Calculations on Ba2TiVO6 (space group P4/mmm) with SevenNet-l3i5 (machine-learned potential) yield an isotropic shear modulus μ (Hill approximation) of 68.34 GPa, a Hill Young's modulus EH of 178.5 GPa, a second-order elastic constant C11 of 201.7 GPa, a second-order elastic constant C12 of 132.6 GPa, a second-order elastic constant C13 of 122.7 GPa and a second-order elastic constant C33 of 221.4 GPa.
With PET-OMat-S (machine-learned potential), we obtain for TaNb4N5 (space group R-3m) an isotropic shear modulus μ (Hill approximation) of 72.41 GPa, a Hill Young's modulus EH of 199.7 GPa, a second-order elastic constant C11 of 372.7 GPa, a second-order elastic constant C12 of 205.9 GPa, a second-order elastic constant C13 of 251.5 GPa and a second-order elastic constant C33 of 308.7 GPa.
Calculations on CdIn2Se2Te2 (space group C2) with LDA yield a formation enthalpy of -0.41 eV/atom.
Calculations on Hf4Zr2CN5 (space group Cm) with MACE-MPA-0 (machine-learned potential) yield an isotropic shear modulus μ (Hill approximation) of 151.0 GPa, a Hill Young's modulus EH of 381.4 GPa, a νH of 0.263, a vL (polycrystal) of 6.431 km s⁻¹, a transverse wave speed cT in a polycrystalline solid of 3.649 km s⁻¹ and an elastic Debye temperature θD of 528.5 K.
Calculations on Mn3Ru3In2C2 (space group Pmmm) with PBE (remark: not the ground state; doubtful: it includes the strain energy of another functional's geometry) yield a formation enthalpy of 0.01 eV/atom.
Calculations on BaAl2ZrO6 (space group P21/m) (at 6 GPa) with PBEsol yield an atomic volume of 13.0 Å³/atom.
Calculations on TiTa2NbC4 (space group P2/m) (+1.6% uniaxial strain along [010]) with PBE yield a longest C–neighbour distance in the first coordination sphere of 2.244 Å and a mean transverse normal strain of -0.346 %.
With LDA, we obtain for VCuCl2F (space group P2/m) (remark: not the ground state) a DOS within ~0.2 eV of EF of 0.543 states/eV per atom, a spin polarization near the Fermi level of 99.36 % and a largest atomic spin magnetic moment of 2.542 Bohr magnetons.